{"formula": "In-site-doped In2O3 (Ia-3) with [Al]/([Al] + [In]) = 1.56% (4.8×10²⁰ cm⁻³)", "case": "periodic array of neutral dopants, site beside 6 O, at the undoped r2SCAN lattice, site symmetry -3, no spin-orbit coupling", "xc": "LAK on r2SCAN geometries", "remark": "not checked against measurements; another form is close in energy, and other methods may prefer it", "change in VBM energy due to doping, with the host atom cores as reference [eV]": 0.012, "fraction of spectral weight preserved at the valence band edge [%]": 97, "Al share of the VB edge [%]": 0.0, "doping-induced conduction band edge shift (aligned at the host cores) [eV]": 0.008, "unfolded spectral weight of the conduction band minimum [%]": 100, "percentage contribution of aluminum to the conduction band minimum (CBM) [%]": 0.4}
{"formula": "S-substituted GaN (P63mc, N-site dopant fraction 2.08%, dopant density 9.2×10²⁰ cm⁻³)", "case": "periodic array of neutral dopants, at the undoped r2SCAN lattice, no spin-orbit coupling", "xc": "HSE06 on r2SCAN geometries", "remark": "not checked against measurements", "change in VBM energy due to doping, with the host atom cores as reference [eV]": -0.033, "fraction of spectral weight preserved at the valence band edge [%]": 99, "S share of the VB edge [%]": 1.1, "doping-induced conduction band edge shift (aligned at the host cores) [eV]": -0.097, "unfolded spectral weight of the conduction band minimum [%]": 98, "percentage contribution of sulfur to the conduction band minimum (CBM) [%]": 0.8}
{"formula": "3C-SiC (space group F-43m) doped with 3.0×10²¹ cm⁻³ As occupying 6.25% of the Si sites", "case": "periodic array of neutral dopants, at the undoped r2SCAN lattice, no spin-orbit coupling", "xc": "r2SCAN", "remark": "not checked against measurements", "change in VBM energy due to doping, with the host atom cores as reference [eV]": -0.104, "fraction of spectral weight preserved at the valence band edge [%]": 99, "As share of the VB edge [%]": 1.2, "doping-induced conduction band edge shift (aligned at the host cores) [eV]": -0.102, "unfolded spectral weight of the conduction band minimum [%]": 99, "percentage contribution of arsenic to the conduction band minimum (CBM) [%]": 6.7}
{"formula": "3C-SiC (space group F-43m) doped with 1.5×10²¹ cm⁻³ As occupying 3.12% of the C sites", "case": "periodic array of neutral dopants, at the undoped r2SCAN lattice, no spin-orbit coupling", "xc": "HSE06 on r2SCAN geometries", "remark": "not checked against measurements", "change in VBM energy due to doping, with the host atom cores as reference [eV]": 0.061, "fraction of spectral weight preserved at the valence band edge [%]": 90, "As share of the VB edge [%]": 7.8, "doping-induced conduction band edge shift (aligned at the host cores) [eV]": -0.145, "unfolded spectral weight of the conduction band minimum [%]": 99, "percentage contribution of arsenic to the conduction band minimum (CBM) [%]": 2.4}